Calculated properties

According to r²SCAN, Lu2Pt3Sn3 (P63/mcm) has a calculated density of 12.32 g/cm³, an energy above the convex hull of competing phases of 118 meV per atom, a cohesive energy of 5.32 eV per atom and a DOS at the Fermi level of 0.35 per eV per atom.

At the r²SCAN level, TiFeRuGe (F-43m) shows an enthalpy of formation of -0.49 eV per atom.

At the r²SCAN+rVV10 level, Rb2Zn3Te4 (Ibam) shows a calculated density of 5.03 g/cm³ and a cohesive energy of 2.68 eV per atom.

According to r²SCAN, monoclinic GaAlO3 (C2/m) has an energy above the convex hull of competing phases of 2 meV per atom.

At the r²SCAN level, LuIr (Fm-3m) shows a calculated density of 14.47 g/cm³, an energy above the convex hull of competing phases of 554 meV per atom, a cohesive energy of 6.19 eV per atom and a DOS at the Fermi level of 0.07 per eV per atom.

At the r²SCAN level, TiTaBe2B2 (P6_3/mmc) shows an atomic volume of 9.8 A^3/atom.

At the r²SCAN+rVV10 level, PtIn2Br6 (Fm-3m) shows a calculated density of 5.72 g/cm³ and a cohesive energy of 2.82 eV per atom.

At the r²SCAN+rVV10 level, SrScF5 (Immm) shows an enthalpy of formation of -4.23 eV per atom.

According to r²SCAN, Mg2TiF6 (P42/mnm) (remark: the magnetic order is undecided) has a magnetic moment per atom of 0.22 μB/atom.

According to r²SCAN+rVV10, TlZnBr4 (P-3) has a calculated density of 5.43 g/cm³, an energy above the convex hull of competing phases of 38 meV per atom and a cohesive energy of 2.49 eV per atom.

At the r²SCAN level, Ba2FeRhO6 (R-3m) shows an atomic volume of 13.4 A^3/atom.

According to r²SCAN, 6R-calcium disilicide (R-3m) has a calculated density of 2.44 g/cm³, an energy above the convex hull of competing phases of -16 meV per atom, a cohesive energy of 4.24 eV per atom and a DOS at the Fermi level of 0.15 per eV per atom. As measured, it has a density of 2.5 g/cm³ (298 K).

At the HSE06 level, PoTeSe (R3m) shows a calculated direct band gap of 1.13 eV.

At the r²SCAN level, Ba3Mg4Ir4 (I-43m) shows a calculated density of 7.75 g/cm³, a cohesive energy of 4.01 eV per atom and a DOS at the Fermi level of 0.06 per eV per atom.

At the r²SCAN+rVV10 level, YbF2 (Fm-3m) shows a calculated E_g of 0.00 eV.

According to DD-r²SCANH, Si3O5(OH)2 (C2/c) has a calculated E_g of 10.56 eV.

At the r²SCAN+U level, Tl2NiPdF6 (P4/mmm) shows a maximum atomic magnetic moment μ_max of 1.72 μB, a μ_0M_s of 0.00 T and an energetic preference for ferromagnetism over the lowest-lying alternative ordering of -208 meV per magnetic atom.

According to r²SCAN, zinc imide (Cc) has a calculated density of 4.28 g/cm³.

At the HSE06 level, BiCl3 (Cmcm) shows a calculated E_g of 3.77 eV.

According to r²SCAN, Cs3Mo6Se7 (Amm2) has a calculated density of 4.86 g/cm³, an energy above the convex hull of competing phases of 81 meV per atom, a cohesive energy of 4.18 eV per atom and a DOS at the Fermi level of 0.31 per eV per atom.

At the r²SCAN+U+rVV10 fit to orders, Monte Carlo level, barium monoferrite (Ama2) (transition: Néel) shows a Néel temperature T_N from a fit to the energies of magnetic orderings of 809 K. Measurements on BaFe2O4 (orthorhombic, Cmc21) find a Néel temperature of 880 K.

At the r²SCAN level, TaP2 (Cmc21) shows an enthalpy of formation of -0.66 eV per atom.

According to r²SCAN+rVV10, ZnSi4P4Br2 (P-3m1) has a rigidity modulus of 24 GPa and an E of 60 GPa.

At the r²SCAN+D4 level, H2IBrO2 (P-1) shows a calculated E_g of 1.92 eV.

At the r²SCAN level, Li2Ti3O6 (C2/m) (remark: the magnetic order is undecided) shows a maximum atomic magnetic moment μ_max of 0.42 μB, a μ_0M_s of 0.00 T, an absolute value of the spin polarization at E_F of 0.0 % and an energetic preference for ferromagnetism over the lowest-lying alternative ordering of -2 meV per magnetic atom.

At the r²SCAN+U+rVV10 level, Mn2FeCl6 (P2_12_12) shows a magnetic moment per atom of 0.00 μB/atom.

At the r²SCAN level, tetragonal CsAgCl2 shows an enthalpy of formation of -1.47 eV per atom.

According to HSE06, NaBaNiH3 (P6_3/mmc) has a calculated direct band gap of 2.40 eV.

At the PBE with spin-orbit coupling in second variation level, Lu2MnO2I4 (P-4m2) shows a GGA-PBE orbital moment μ_L of the atom with the largest local moment of 0.050 μB.

According to PBE, D023-ZrGa3 has an atomic volume of 17.5 A^3/atom.

According to r²SCAN, Ti2MnSi6 (C222) has a magnetic moment per atom of 0.20 μB/atom.

At the PBE level, uranium dodecaboride (P-3m1) shows a calculated E_g of 0.00 eV. When UB12 (cubic UB12 type, Fm-3m) is measured, the band gap is 0 eV (a metal, no gap).